Computed values

We ran r²SCAN+D3(BJ) on Mo₃WS₆Se₂ (No. 8) (+4.5% biaxial strain in the (100) plane) and found that its volume is 20 Å³ per atom. When PdAg₂P₂O₇ (No. 15) (-2% biaxial strain in the (010) plane) is calculated with HSE06@PBE, the theoretical band gap is 3.1 eV.